First-principles data

DFT-r2SCAN gives CaTh₄(AsO₄)₆ (space group P1) a bulk modulus of 57 GPa.